Calculations on TiGa6AlAs8 (titanium gallium aluminum arsenide) in P1, no. 1 (two solute atoms far from each other) with SevenNet-0+D3(BJ) (machine-learned potential) yield a pair interaction energy E_int (negative values indicate attraction) of -0.175 eV.
With DFT-HSE06, we obtain for InGa3Al2N6 (indium gallium aluminum nitride) in C2, no. 5 a computed largest eigenvalue gap in the neighborhood of the Fermi level of 3.098 eV and a computed energy separation between the highest filled and lowest empty states of 3.098 eV.
Calculations on ordered Mg0.2Cd0.4Zn0.4S(010) surface in Cm, no. 8 (slab thickness = 5.9 Å) with DFT-PBEsol yield a computed electronic band gap of 2.3 eV.
With MS-PBEl, we obtain for neutral interstitial C (C(i)) in Ru-Al compound RuAl12 in Im-3, no. 204 (aluminum-rich, 26 atoms/cell) (remark: doubtful: it includes the strain energy of another functional's geometry) a defect formation energy of 1.7 eV.